HSE06 gives HfMgAs$_2$ [C2/m, #12] a density of states within about 0.4 eV of the Fermi level of 0.115 states/eV per atom.
PBEsol gives NbCsS$_2$ [P$\bar{6}$m2, #187] a volume of 21.7 Å³/atom.
PBEsol gives W$_4$VZr [F$\bar{4}$3m, #216] (in the ZrNbW$_4$ lattice) an electron-phonon coupling constant λ of 0.373 and an electrons' mean free path at 300 K of 6.643 nm.
r²SCAN gives Cu$_3$BaO$_4$ [Cmmm, #65] (remark: without LO-TO splitting) a highest zone-center phonon of 593 cm-1.
OFR2 predicts that MoV$_5$ [P$\bar{3}$m1, #164] has a volume of 13.5 Å³/atom.
PBEsol gives GaAuSrBa [R3m, #160] a density of states within about 0.2 eV of the Fermi level of 0.787 states/eV per atom, a mean Fermi velocity of 2.730 10⁵ m/s, a shear modulus (Hill average) of 8.37 GPa, a Young's modulus (Hill average) of 21.76 GPa, an elastic constant C11 of 53.47 GPa and an elastic constant C12 of 17.93 GPa.
PBEsol gives VTiHfN$_3$ [P3m1, #156] a lowest optical phonon at the zone centre (negative if imaginary) of 141.3 cm⁻¹.
HSE06 predicts that ordered Ga$_{0.75}$Al$_{0.25}$P [R3m, #160] (-0.8% uniaxial deformation along [0001]) has a calculated smallest direct gap of 2.572 eV.
LDA gives RuV$_3$N [Pm$\bar{3}$m, #221] a density of states within about 0.2 eV of the Fermi level of 0.828 states/eV per atom.
PBEsol predicts that Al$_2$CuAg [Pmm2, #25] (in the AgCuZn$_2$ lattice) has a calculated band gap of 0.00 eV.
PBEsol gives ZnRhHf$_2$ [Fm$\bar{3}$m, #225] a volume of 17.2 Å³/atom.
HSEsol gives GaHg$_3$Sr [I4mm, #107] (+0.75% uniaxial deformation along [100]) a volume of 24.5 Å³/atom.
HSE06 predicts that CdO [P3m1, #156] has a calculated band gap of 1.02 eV. Measurements on CdO (phase not stated) find a band gap of 0.84 eV (low-temperature data where available).
PET-MAD-S 1.6 (machine-learned potential) predicts that CdAu$_2$SiS$_4$ [Pmn2$_1$, #31] (remark: without LO-TO splitting) has a highest zone-center phonon of 505 cm-1.
LDA gives Sc3RhAl3Sn2 [P-62m] a volume of 18.7 Å³/atom.
r²SCAN predicts that ordered Sn$_{0.5}$Si$_{0.5}$O$_2$ [Cmmm, #65] (+2% uniaxial deformation along [001]) has a volume of 10.0 Å³/atom.